Calculated properties

## tetragonal Tl₂VSCl₅ (space group I4mm)
BLYP results
me*: 2.11 m_e

## cubic As₄GeS₈ (space group F4̄3m)
rSCAN results
me*: 0.28 m_e

## C6H12Te2 (space group P-1)
HSE06+D3 results
me*: 1.80 m_e

## orthorhombic CdHgS₂ (space group Pna2₁), (001) biaxial strain, ε = -1.5%
hybrid DFT (HSE06) results
me*: 0.12 m_e